DFT results

B3 AlP, Ir incorporated on the Al sublattice, 1 in every 27 substituted | optB88-vdW (remark: doubtful: it includes the strain energy of another functional's geometry) | substitutional energy 2.59 eV
ScZrRh2 [Fm-3m, cubic], Hf incorporated on the Zr sublattice, 1 in every 8 substituted | MS-B86bl (remark: doubtful: it includes the strain energy of another functional's geometry) | substitutional energy -0.19 eV
LaNiCuGa [R3m, rhombohedral], Au incorporated on the Ni sublattice, 1 in every 8 substituted | PET-OMat-S (machine-learned potential) | substitutional energy -0.15 eV
Al3N2As [P63mc, hexagonal], Zn incorporated on the Al sublattice (next to 4 N), 1 in every 24 substituted | HSE06 | substitutional energy 0.65 eV
ZrTi2N [Cmmm, orthorhombic], Hf incorporated on the Ti sublattice, 1 in every 18 substituted | HSE06 | substitutional energy 0.34 eV
CaY2ZrAs4 [P2/m], Na substituting for Ca, 1 in 4 | MACE-MPA-0 (machine-learned potential) | substitutional energy 2.33 eV
BaZnSn [P63/mmc, hexagonal], Al incorporated on the Zn sublattice, 1 in every 8 substituted | PBEsol | substitutional energy 0.11 eV
V6AlSn [Pm-3, cubic], Cd incorporated on the Al sublattice, 1 in every 4 substituted | PET-OMat-S (machine-learned potential) | substitutional energy 1.76 eV
Rb2ZnP2Se6 [P-1], Cl substituting for Se (site 5 of 6), 1 in 24 | PBEsol | substitutional energy -0.05 eV
M'-type GdTaO4, Nb incorporated on the Ta sublattice, 1 in every 4 substituted | r2SCAN (remark: doubtful: it includes the strain energy of another functional's geometry) | substitutional energy 0.49 eV
TiPtTe4 [P-3m1], Sb substituting for Te (next to 3 Ti), 1 in 16 | r2SCAN+D3(BJ) | substitutional energy 0.92 eV
MgCdZn4O6 [P3, trigonal], Ga incorporated on the Zn sublattice (site 1 of 2), 1 in every 12 substituted | optB88-vdW (remark: doubtful: it includes the strain energy of another functional's geometry) | substitutional energy -0.43 eV
PtAg3 [Pm-3m, cubic], Lu incorporated on the Pt sublattice, 1 in every 8 substituted | SCAN (remark: doubtful: it includes the strain energy of another functional's geometry) | substitutional energy -0.79 eV
SrBi2O4 [C2/m, monoclinic], K incorporated on the Sr sublattice, 1 in every 4 substituted | PET-OMat-S (machine-learned potential) (remark: doubtful: it includes the strain energy of another functional's geometry) | substitutional energy 4.61 eV
ScHfRuCo [F-43m, cubic], Ni incorporated on the Co sublattice, 1 in every 8 substituted | SevenNet-l3i5 (machine-learned potential) | substitutional energy -0.21 eV
Ti4GeN2 [Cmcm, orthorhombic], Pb incorporated on the Ti sublattice (14-fold site), 1 in every 24 substituted | PET-OMat-S (machine-learned potential) | substitutional energy 4.64 eV